DFT results

We ran r²SCAN on BaO10Sc2Si3 (P21/m, #11) and found that its magnetic moment is 0.00 Bohr magnetons per atom.
We ran r²SCAN on O4SnW (P213, #198) and found that its magnetic moment is 0.00 Bohr magnetons per atom.
We ran r²SCAN on CeLiO4Ti (P4/nmm, #129) (remark: the magnetic order is undecided) and found that its magnetic moment is 0.13 Bohr magnetons per atom.
When Ag7Na6 (R-3m, #166) is calculated with r2SCAN+rVV10, the magnetic moment is 0.00 Bohr magnetons per atom.